When β-Ga2O3 (C2/m) with Bi on 8.33% of the Ga sites (3.2×10²¹ cm⁻³) (periodic array of neutral dopants, site beside 6 O, at the undoped r2SCAN lattice, no spin-orbit coupling) is calculated with HSE06 on r2SCAN geometries (remark: not checked against measurements), the theoretical mean Bi s-like gap-state energy above the VB edge is 1.63 eV, the theoretical bottom of the Bi s level in the gap, above the valence band edge is 1.48 eV, the theoretical top of the Bi s level in the gap above the valence band edge is 1.73 eV, the occupancy of the Bi s gap level is 100 % and the Bi-projected weight of the Bi s-derived gap state is 30 %.